rSCAN predicts that Be₃InPSb₂ [#187] (lattice parameters set to Be₃InPAs₂ values) has an average DOS within approximately ±0.2 eV of the Fermi level of 0.216 states/eV per atom.
DFT (LDA) gives ScVMo₂ [#10] (+3% (010) biaxial strain) an average DOS within approximately ±0.2 eV of the Fermi level of 1.008 states/eV per atom and an avg. Fermi velocity vF of 3.738 10⁵ m/s.